Simulation summary

With SevenNet-0 (machine-learned potential), we obtain for ζ-dimanganese nitride a formation enthalpy of -0.33 eV/atom.

With DFT-PBEsol, we obtain for Au2CdSiSe4 in I-42m, No. 121 a formation enthalpy of -0.19 eV/atom.

Calculations on CdZrCu4 in F-43m with PET-OMAD-S (machine-learned potential) yield a formation enthalpy of -0.18 eV/atom.

Calculations on Sn3SeTe2 in P-3m1, No. 164 (P-3m1-ordered, unlike-pair fraction 17%) with PET-OMat-S (machine-learned potential) yield a formation enthalpy of -0.34 eV/atom.

Calculations on potassium hexafluororuthenate(V) in R-3, No. 148 with DFT-PBEsol (remark: doubtful) yield a formation enthalpy of -2.13 eV/atom.

Calculations on Hg2SSe in R3m, No. 160 (R3m-ordered, unlike-pair fraction 12%) with PBEsol+D3 (remark: doubtful: it includes the strain energy of another functional's geometry) yield a formation enthalpy of -0.29 eV/atom.

With GAM, we obtain for SrSiF6 in R-3 a formation enthalpy of -3.49 eV/atom.

With DFT (LDA), we obtain for C18H12AuS12 in P-1, No. 2 (remark: doubtful: it includes the strain energy of another functional's geometry) a formation enthalpy of 0.10 eV/atom.

Calculations on barium indate in C2/m, No. 12 with SCAN (remark: doubtful: it includes the strain energy of another functional's geometry) yield a formation enthalpy of -2.30 eV/atom.

With DFT (LDA), we obtain for MgCd2HgSTe3 in Pm, No. 6 (remark: doubtful: it includes the strain energy of another functional's geometry) a formation enthalpy of -0.46 eV/atom.

Calculations on Sc2SiO in R-3m, No. 166 with DFT-HSE06 (remark: doubtful: it includes the strain energy of another functional's geometry) yield a formation enthalpy of -1.73 eV/atom.

With DFT-HSE06, we obtain for In6P4SbAs in C222, No. 21 a formation enthalpy of -0.30 eV/atom.

Calculations on CsNaTeSe in P3m1, No. 156 with DFT-r2SCAN yield a formation enthalpy of -0.97 eV/atom.

Calculations on NaPtO6I in P312, No. 149 with TM yield a formation enthalpy of -0.83 eV/atom.

With r2SCAN+D3(BJ), we obtain for SiS2 in I4/mcm a formation enthalpy of -0.81 eV/atom. Measurements on SiS2 (Ibam) find a formation enthalpy of -250.6 kJ/mol (298 K).

With r2SCAN+SOC, we obtain for Ti2Nb2WRu3 in P4mm a formation enthalpy of -0.43 eV/atom.

Calculations on MgTaPtAu in P4mm, No. 99 with DFT (LDA) (remark: doubtful: it includes the strain energy of another functional's geometry) yield a formation enthalpy of -0.52 eV/atom.

Calculations on YScN2 in R-3m, No. 166 with TPSS yield a formation enthalpy of -1.88 eV/atom.

Calculations on Ag5SbO4Se in P4/nmm, No. 129 with SevenNet-l3i5 (machine-learned potential) yield a formation enthalpy of -0.44 eV/atom.

Calculations on LaInHgS3 in Cmcm, No. 63 with PET-OMat-S (machine-learned potential) yield a formation enthalpy of -1.00 eV/atom.

With DFT-r2SCAN, we obtain for Cd6STe5 in P3m1 a formation enthalpy of -0.57 eV/atom.

With DFT-PBEsol, we obtain for BaMg2Ni3 in P4/mmm, No. 123 a formation enthalpy of 0.12 eV/atom.

With PET-OMat-S (machine-learned potential), we obtain for Mg2GdAu in I4/mmm, No. 139 a formation enthalpy of -0.32 eV/atom.

With PET-OMat-S (machine-learned potential), we obtain for TiMoCo6 in Fm-3m, No. 225 a formation enthalpy of -0.16 eV/atom.